DFT results

PET-OMAD-S (machine-learned potential) gives TaRh2Al5 in I4/mmm (at 6 GPa) a volume of 14.0 Å³ per atom.
MN12-L gives rhombohedral lithium tantalum selenide LiTaSe3 in R3c, rhombohedral a hole mass (harmonic mean over directions) of 0.430 m_e.
PBEsol gives monoclinic aluminum titanium oxide Al2Ti2O7 in C2/m, monoclinic a formation energy of -2.97 eV per atom.
HSE06 predicts that Ca4SSe3 in R-3m has a calculated smallest direct gap of 4.011 eV.
vdW-DF3-opt2 gives NbSi3C4 in R3m (remark: doubtful: it includes the strain energy of another functional's geometry) a formation energy of -0.07 eV per atom.
r2SCAN+D3(BJ) predicts that CdI2-type tin diselenide has a density of 5.828 g/cm³, a mean distance to the nearest neighbour of 2.712 Å, a lattice constant a of 3.825 Å, a lattice constant c of 6.220 Å and a mean distance from the Se site to its 3 nearest neighbours of 2.712 Å. As measured, it has a density of 6.01 g/cm³ (trigonal) and a = 3.811 Å (CdI2 type (C6)).
HISS gives trigonal Rh2In2Sn intermetallic in P-3m1, trigonal a volume of 18.7 Å³ per atom.
AM05 gives orthorhombic hafnium ruthenium germanide HfRuGe in Pnma, orthorhombic a calculated band gap of 0.00 eV.